DFT results

## tetragonal C2 Ta1 Ti1 [P4/mmm, tetragonal]
GGA-PBE results
formation energy: -0.84 eV per atom

## nickeline (NiAs) [P63/mmc, hexagonal]
DFT-LDA results
remark: doubtful: it includes the strain energy of another functional's geometry
formation energy: -0.26 eV per atom
experiment: formation enthalpy = -72 kJ/mol (hexagonal, 298 K)